DFT results

| crystal | symmetry | system | theory | remark | result |
|---|---|---|---|---|---|
| Ba$_{6}$PN$_{2}$ | C2/m | - | r²SCAN+rVV10 | - | stacking period per layer in the parent crystal 7.75 Å; minimum interatomic separation between neighbouring layers 5.11 Å |
| PtAgO$_{2}$ | P2/m | Cl incorporated on the O sublattice (ClO), Wyckoff 2n, x = 0.41, y = 0.5, z = 0.77 | r²SCAN with HSE06 band edges | - | (0/+1) charge transition level above the VBM 1.61 eV; (0/+1) charge transition level below the CBM 0.04 eV |
| ZrO2 | P42/nmc | Pd on Zr's site | r²SCAN with HSE06 band edges | - | number of unpaired electrons per defect of charge +4 2; number of unpaired electrons per defect of charge +3 1; number of unpaired electrons per defect of charge +2 0.00; number of unpaired electrons per defect of charge 0 0.00; number of unpaired electrons per defect of charge -2 0.00; number of unpaired electrons per defect of charge -3 1 |
| pseudowollastonite (calcium metasilicate) | C2/c | Ca vacancy (VCa), site 4a: 0 0 0 | r²SCAN with HSE06 band edges | further charges may be stable | zero-phonon line for electron capture in charge state -1 4.30 eV; relaxation energy E$_{rel}$ (electron capture, initial charge -1) 1.69 eV; average phonon energy ⟨ħω⟩ for electron trapping at a defect of charge -1 73 meV; HR factor S, lower limit (e⁻ capture, charge state -1) 23.2; classical ΔE$_{b}$ for nonradiative electron capture at charge -1 1.00 eV; PL peak position for radiative electron capture by the -1 charge state 2.61 eV |